{"formula": "antiparallel bilayer of Bi2Se3 midway between AbCaB CbAcB and AbCaB AcBaC stacking", "case": "site order: bottom to top, uppercase = anion", "xc": "DFT (LDA)", "remark": "not checked against measurements", "energy relative to AbCaB CbAcB stacking [meV per unit cell]": 34.75, "interlayer distance between facing atomic planes [angstrom]": 2.709}